At the DFT (PBEsol) level, intermetallic MoNi$_{2}$ [Fd$\bar{3}$m, no. 227] (lattice fixed to that of NbNi$_{2}$) shows a magnetic moment of 0.04 μB/atom.